First-principles data

We ran GGA-PBEsol on structurally amorphous Ti5Si3 (melt-and-quench method) (remark: a learned potential made the glass) and found that its shortest distance from Si to the nearest Si is 2.30 Å, its shortest distance from Si to the nearest Ti is 2.32 Å and its shortest distance from Ti to the nearest Ti is 2.43 Å.
When random substitution of silicon by nickel in NiSi (nickel monosilicide) in Pnma, orthorhombic (6% of Si sites, equivalent to 3.1 per 100 total lattice sites) is calculated with GGA-PBEsol (remark: a cell changed shape, which a film might not allow), the shortest distance from Si to the nearest Si is 2.53 Å, the shortest distance from Si to the nearest Ni is 2.16 Å and the shortest distance from Ni to the nearest Ni is 2.32 Å.
We ran GGA-PBEsol on random substitution of silicon by palladium in Pd2Si (palladium silicide) in P-62m, hexagonal (37% of Si sites, equivalent to 12.2 per 100 total lattice sites) (remark: the lattice partly rebuilt itself on relaxing; a cell changed shape, which a film might not allow) and found that its shortest distance from Si to the nearest Si is 2.76 Å, its shortest distance from Si to the nearest Pd is 2.28 Å and its shortest distance from Pd to the nearest Pd is 2.53 Å.
We ran GGA-PBEsol on random substitution of silicon by rhodium in RhSi (rhodium silicide) in Pnma, orthorhombic (12% of Si sites, equivalent to 6.0 per 100 total lattice sites) (remark: many defects may have changed form on relaxing; a cell changed shape, which a film might not allow) and found that its shortest distance from Si to the nearest Si is 2.58 Å, its shortest distance from Si to the nearest Rh is 2.25 Å and its shortest distance from Rh to the nearest Rh is 2.43 Å.